Q: What does r2SCAN+rVV10 give for CuAu-ordered CuAlSe2 (P-4m2)?
A: The modulus of rigidity (G) is 30 GPa and the Young modulus is 80 GPa.

Q: What does r2SCAN meta-GGA give for PaRuSiP7 (P-3, no. 147)?
A: The E_form is -0.47 eV atom⁻¹.

Q: What does HSE06+D3 give for Sb2OSeS (C2/m, no. 12)?
A: The calculated lowest direct bandgap is 1.59 eV, the calculated energy gap including spin-orbit interaction is 1.48 eV, the theoretical density is 5.73 g/cm3 and the energy relative to the most stable decomposition products is 12 meV atom⁻¹.

Q: What does HSE06 hybrid DFT give for Al2Ge3O9 (Cm)?
A: The magnetization M is 0.00 μB/atom.

Q: What does r2SCAN meta-GGA give for the lithium yttrium carbide LiY3C (Pm-3m, no. 221)?
A: The theoretical density is 3.83 g/cm3, the energy relative to the most stable decomposition products is 106 meV atom⁻¹, the cohesive energy per atom is 4.46 eV atom⁻¹ and the electronic DOS g(EF) is 0.57 per eV per atom.

Task: estimate the HSE06 with spin-orbit coupling where it matters, averaged at 300 K, over all directions result for the lithium titanium oxide Li2Ti2O3 (R-3m, no. 166).
Answer: average effective mass of holes with the HSE06 hybrid functional 0.46 m₀

Q: What does r2SCAN+rVV10 give for the (111) surface of Gd2RhIrB4 (P21/m)?
A: The workfunction is 3.49 eV.

Task: estimate the r2SCAN meta-GGA result for Ag6Ge6Sb5AsSe18 (P1, no. 1).
Answer: E_form -0.21 eV atom⁻¹

Q: What does r2SCAN+D4 give for Pt2Al2GeO5(OH) (P3m1, no. 156)?
A: The magnetization M is 0.00 μB/atom.

Task: estimate the phonons at Γ and the response to a field (r2SCAN+rVV10) result for the silver gold tantalum telluride Ag2AuTaTe4 (P-42m, no. 111) (temperature: 600, bands: hse06, carriers: holes, doping: 19).
Answer: zero-frequency dielectric constant ε(0) given to AMSET 8.1 and effective energy of the polar optical phonons 12 meV

Task: estimate the r2SCAN+rVV10 result for Cs3AlBi2 (Immm).
Answer: calculated lowest direct bandgap 0.74 eV

Q: What does r2SCAN+rVV10 give for ZnB4N4 (P-3m1, no. 164)?
A: The incompressibility is 128 GPa.

Q: What does r2SCAN+U give for the copper cobalt rhodium oxide Cu3CoRh2O6 (C2/m, no. 12)?
A: The E_form is -0.93 eV atom⁻¹.

Task: estimate the r2SCAN+rVV10 result for ordered Sn0.5Ge0.5Se0.5S0.5 (R3m, no. 160).
Answer: modulus of rigidity (G) 19 GPa and Young modulus 49 GPa

Q: What does DFT (PBEsol) give for a (2 1 0)-oriented surface of Ti-Co-Ru-Al compound TiCoRuAl (F-43m, no. 216) (non-spin-polarized)?
A: The surface energy γ is 3.04 J/m^2.

Q: What does G₀W₀@r2SCAN give for the hafnium oxide HfO2 (C2/m, no. 12)?
A: The calculated direct–fundamental quasiparticle gap difference (G₀W₀, electron–hole interaction neglected) is 0.00 eV.